First-principles data

compound & symmetry & system & experimental value & method & remark & result \\
\hline
ordered Si₀.₅Ge₀.₅ & P6₃/mmc, No. 194 & pressure: 4.5 GPa & - & LDA & - & density of states at the Fermi level 0.313 states/eV per atom \\
Ta₂NbSi₆ & C222, No. 21 & ε_biax = -1.5% in the (001) plane & - & SCAN & - & density of states at the Fermi level 0.349 states/eV per atom \\
molybdenum & - & - & shear modulus = 117 GPa (297 K), Young's modulus = 330 GPa (annealed), C11 = 460 GPa (bcc), C12 = 176 GPa (bcc) & PBE & - & density of states at the Fermi level 0.603 states/eV per atom; mean Fermi velocity 7.951 10⁵ m/s; shear modulus (Hill average) 120.2 GPa; Young's modulus (Hill average) 312.4 GPa; elastic constant C11 462.5 GPa; elastic constant C12 157.7 GPa \\
FeBN2 & P-6m2 & - & - & r2SCAN & - & density of states at the Fermi level 0.344 states/eV per atom; mean Fermi velocity 3.855 10⁵ m/s \\
LiVSe₂ & R-3m, No. 166 & pressure: 6 GPa & - & r2SCAN & - & density of states at the Fermi level 0.455 states/eV per atom; mean Fermi velocity 1.425 10⁵ m/s; spin polarisation near the Fermi level 100 %; largest spin moment on one atom 1.818 μB \\
Si4Ge3C & P-43m & -1.5% biaxial strain in the (001) plane & - & r2SCAN & - & density of states at the Fermi level 0.027 states/eV per atom; energy relative to the unstrained cell 5.206 meV/atom; mean in-plane stress, positive in tension -3.157 GPa \\
Al3NSb2 & P3m1 & -2.4% biaxial strain in the (0001) plane & - & PBE & doubtful & density of states at the Fermi level 0.362 states/eV per atom; energy relative to the unstrained cell 7.628 meV/atom \\
cesium tetrachlorochromate(II) & I4/mmm, No. 139 & - & - & PBE & - & density of states at the Fermi level 0.123 states/eV per atom; spin polarisation near the Fermi level 100 %; largest spin moment on one atom 3.641 μB \\